Computed values

MgHg3S4 (P-43m), (110) surface, ending in MgHgS2 over Hg2S2, from the bulk band edges; HSE06; electron affinity: 4.96 eV
M'-yttrium tantalate, tantalum antisite on the yttrium site, in the growth that favours it most; r2SCAN with HSE06 band edges; formation energy with Fermi level in mid gap: -1.08 eV
CeNdO2Br2 (P4mm, no. 99); r2SCAN+rVV10; formation energy: -3.22 eV/atom
AlSiP (P3m1, no. 156), germanium substituting for phosphorus, site 1c at 2/3 1/3 0.42; r2SCAN with HSE06 band edges; transition level above valence band (0/-1): 0.56 eV; transition level below conduction band (0/-1): 1.09 eV
(10-1)-oriented Sr2FeTaO6 surface (P21/c, no. 14), top layer a half layer of O, then a half layer of O and O; r2SCAN+U; theoretical gap at face: 1.88 eV
YSc3O6 (P21/m, no. 11), neutral yttrium vacancy, Y-rich; r2SCAN; formation energy: 12.42 eV
calcium ferrite-type MgAl2O4 (Pnma), (001) surface, ending in O over O and Mg, from the bulk band edges; r2SCAN; ionization potential: 7.68 eV
huntite-type YAB, fluorine substituting for oxygen, site 9e at 0.15 0 0.5, in the growth that favours it most; r2SCAN with HSE06 band edges (remark: further charges may be stable); formation energy with Fermi level in mid gap: 0.90 eV
FeCoAs (P-62m, no. 189); r2SCAN; magnetic moment: 0.00 μB/atom
(101)-oriented Ba3Sb4 surface (Fdd2, no. 43), top layer Sb, then Sb and 2 Ba, from the bulk band edges; r2SCAN+rVV10; ionization potential: 3.74 eV
BaSe (Pm-3m), (211) surface, ending in half a plane of BaSe over BaSe, from the bulk band edges; HSE06; ionization potential: 4.28 eV [experiment: BaSe (cubic, Fm-3m): ionisation energy 4.7 eV (298 K, photoelectric threshold)]
LiGaBr4 (P21/c), (001) surface, ending in Br over Br and Li; r2SCAN+rVV10; outer atoms move out from slab middle (Br): 0.09 Å